BEEF-vdW on rescaled rev-vdW-DF2 geometries predicts that Ta in place of one Si atom 0.4 Å below the Si-terminated TaSi2(10-12) surface (remark: the same calculation in rev-vdW-DF2 missed its lab check on pure metals) has a substitution energy of Ta for Si relative to bulk Ta and bulk Si of 1.89 eV and a ΔE$_{seg}$ (this site minus the equivalent site at 4.2 Å depth) of 0.06 eV.

ωB97M-V/SMD//B3LYP-D4 predicts that the second transition state in the aqueous cleavage of the B-N bond of B(OH)2-NHB(NH2)2 (a cluster model of boron nitride) by OH⁻ (3 further explicit waters, etchant at 1 mol/L, associative path; at this point: H transfer) has a Wiberg bond order between the central B and the leaving N of 0.67, an IAO atomic charge at the B centre of 0.85 e and an IAO-derived partial atomic charge on the N being displaced of -0.82 e.

ωB97M-V/SMD//B3LYP-D4 gives the oxidation of the Ge–Ge bond in the germanium cluster model GeF$_{3}$–GeH$_{3}$ by HO$_{2}$⁻ in aqueous solution (stepwise oxidation mechanism, 3 additional explicit waters, etchant concentration 1 mol/L) (remark: this method missed its lab check) an electronic complexation energy (reactant complex minus separated reactants) of -24.6 kJ mol⁻¹, an electronic energy change from the separated reactants to the first intermediate (adduct) of -108.7 kJ mol⁻¹, a TS2 electronic energy referenced to the free reactants (Ge-O bond-forming step) of -90.6 kJ mol⁻¹, a ΔE$_{el}$(separated reactants → adduct IM2) of -98.3 kJ mol⁻¹, an electronic energy of the third transition state relative to the separated reactants (Ge-O breaks and 2 H transfers) of -52.3 kJ/mol and an electronic energy of the third intermediate (an adduct) with respect to the isolated reactants of -123.5 kJ mol⁻¹.

binary-encounter-Bethe (BEB) theory on Hartree-Fock orbitals with an ωB97M-V threshold predicts that gaseous GeCl3(OSiH3) (name: trichloro(siloxy)germane) (remark: not checked against measurements) has a Maxwellian-averaged ionization rate coefficient at an electron temperature of 2 eV of 2e-16 m³/s, a Maxwellian-averaged ionization rate coefficient at an electron temperature of 3 eV of 2.2e-15 m³/s, a Maxwellian-averaged ionization rate coefficient at an electron temperature of 5 eV of 1.8e-14 m³/s and a Maxwellian-averaged ionization rate coefficient at an electron temperature of 10 eV of 1.1e-13 m³/s.

r2SCAN+rVV10 predicts that GaAs(110) slab, initially bare, with Cl surface coverage of 4.4 atoms per square nanometre (lateral cell area of 1.35 nm²) (remark: a rebuilt layer, which a real surface needn't reach) has a back-bond scission count per cell of 3.

harmonic transition-state theory on rev-vdW-DF2 predicts that the dissociation of adsorbed HCOOH into adsorbed CHOH and O on Ni(111) (remark: this method missed its lab check on barriers) has a 200 °C forward rate constant, log10(k/s⁻¹) of 0.9, a 300 °C forward rate constant, log10(k/s⁻¹) of 2.8, a 400 °C forward rate constant, log10(k/s⁻¹) of 4.1, a log10 of the reverse reaction rate per site in s⁻¹ at unit coverages and 300 °C of 3.6 and a log10 of the reactive sticking probability at 300 °C of -8.0.

r2SCAN + T-matrix and Boltzmann transport gives a Zn substitutional on B in zinc-blende BN (q = -1, defect density 1×10²⁰ cm⁻³, without phonon-carrier scattering) (remark: this method missed its lab check on dopants that give free carriers; the defect's scattering is probably a little low) a phonon thermal conductivity at 300 K with mean free paths limited to 20 nm by boundary scattering of 56.0 W m-1 K-1, a phonon thermal conductivity at 300 K with mean free paths limited to 100 nm by boundary scattering of 135 W m-1 K-1 and a phonon thermal conductivity at 300 K with mean free paths limited to 1000 nm by boundary scattering of 228 W m-1 K-1.

LAK on r2SCAN geometries predicts that an O atom (bonded to 3 In; 2.61 Å from the defect) at interstitial H (charge +1; as a hydroxyl; nearest metals In at 2.5 Å, In at 2.6 Å, In at 2.8 Å, In at 2.9 Å and In at 2.9 Å) in a-InGaZnO (In:Ga:Zn = 10:1:1) (remark: such values missed their lab check; a learned potential made the glass; the structure isn't a minimum in HSE06; includes a lasting rearrangement of the glass) has a ¹⁷O quadrupolar coupling constant C_Q of 5.45 MHz.

DFT (LDA) gives Li-Ta co-doped wurtzite GaN with 8.33% Li and 8.33% Ta on the cation sites (stress-free, Ga$_{40}$Li$_{4}$Ta$_{4}$N$_{48}$ SQS supercell, one configuration, monodomain) (remark: the same calculation in r2SCAN+rVV10 missed its lab check) a piezoelectric charge constant d33 of 4.6 pm/V, a piezoelectric charge constant d31 of -2.2 pm/V, a piezoelectric charge constant d15 of -3.1 pm/V and a clamped-film piezoelectric coefficient d33,f along c of 3.19 pm/V.

ωB97M-V//ωB97X-D3(BJ) predicts that gaseous RuOCl3⁺ (triplet, cation of: trichlorooxoruthenium) (remark: the singlet is spin-contaminated, so the true gap is probably about twice this) has an E$_{el}$(S = 0) − E$_{el}$(S = 1) of 0.21 eV.

LDA on r2SCAN geometries gives the double Shockley stacking fault (6,2) on (0001) in SiC in P63mc (4H polytype, Zhdanov numbers counted towards the Si face, under 2% compressive biaxial strain in the plane) (remark: not checked against measurements) a fault energy per unit area of 39.4 mJ/m².

r2SCAN+rVV10 gives wurtzite-type Al$_{0.75}$Sc$_{0.25}$N with lanthanum substituted on 16.7% of the cation sites (cell and ions relaxed to zero stress, single Al$_{28}$Sc$_{12}$La$_{8}$N$_{48}$ SQS cell) an effective coordination number of nitrogen of 3.4 and an average bond length of N of 1.971 Å.

rev-vdW-DF2 gives the dissociation step *CCHCHCC(C)O → *CHCHCC(C)O + *C on the (211) facet of Ir (remark: not checked against measurements) a reaction energy with each species adsorbed separately of 0.09 eV.

DLPNO-CCSD(T)/CBS//B3LYP-D4 plus ωB97M-V/SMD solvation gives NH$_{3}$-induced Si–O bond scission in Si(CH$_{3}$)(OH)$_{2}$–OSiH$_{3}$ (low-k OSG cluster model) in water (3 additional explicit water molecules, 1 M etchant, associative mechanism) (remark: this method missed its lab check) a maximum Gibbs energy rise from the reactants or any minimum to a later transition state at 25 °C of 119.7 kJ mol⁻¹ and a log10 of the Eyring rate constant per bond (s⁻¹) at 25 °C and 1 M etchant of -8.2.

rev-vdW-DF2//r2SCAN+rVV10 gives the reaction Ru(tmm)(CO)3 → C7H5O3Ru* + H* (by C-H scission; Ru(tmm)(CO)3 = tricarbonyl(trimethylenemethane)ruthenium) at a full inhibitor layer of acetylacetone (enol) (bound by Hacac → C5H7O2* + ½ H2; 2.5 per nm²), less one molecule per cell, on Ru (0001), bare (lateral cell area: 1.57 nm²) (remark: not checked against measurements) a ΔE$_{rxn}$ (separated reactants → adsorbed products) of -2.37 eV.

r2SCAN+rVV10 predicts that CH$_{2}$ adsorbed on the hydroxylated (0001) surface of α-Al$_{2}$O$_{3}$, with 15.3 bridging OH groups per nm² (0.73 intact molecules per nm²) (remark: at best metastable, as a reacted form is lower in r2SCAN+rVV10) has a shortest adsorbate–surface C–O distance of 1.56 Å and a largest Δd(C-H) on adsorption of 0.021 Å.